Simulation summary

We ran r2SCAN+rVV10 on the etch step (*O)3SiF + HCl(g) → (*O)2SiClF + *OH (HCl breaking the Si-O back bond; once the site has reacted with 1 HF) on bare α-quartz SiO2(0001) closed by siloxane bridges (1.44 nm² cell) and found that its ΔZPE‡ (relative to the adsorbed state) is 0.01 eV, its vibrational zero-point correction to the saddle-point energy relative to the infinitely separated reactants is 0.04 eV, its zero-point energy term in the adsorption energy of the pre-reaction complex is 0.03 eV and its ZPE correction to the reaction energy (separated reactants → product) is 0.11 eV.

We ran r2SCAN+rVV10 on the etch step (*N)2Si(OH)2 + H2O(g) → (*N)Si(OH)3 + *NH (H2O breaking the Si-N back bond; once the site has reacted with 1 H2O; the site also has a dative bond to *NH2) on β-Si3N4(0001) with 6.0 OH and 6.0 NH per nm² (1.50 nm² cell) (remark: the surface is metastable, as it has a lower form) and found that its ΔZPE‡ (relative to the adsorbed state) is -0.04 eV, its vibrational zero-point correction to the saddle-point energy relative to the infinitely separated reactants is 0.07 eV and its zero-point energy term in the adsorption energy of the pre-reaction complex is 0.11 eV.